First-principles data

monoclinic SbO(PO4) in C2/c, (110) surface / DFT (r2SCAN) / ionisation energy 9.3 eV
triclinic Sr8HgSn7O24 (strontium mercury tin oxide) in P-1 / r2SCANh / magnetization M 0.0 μB/atom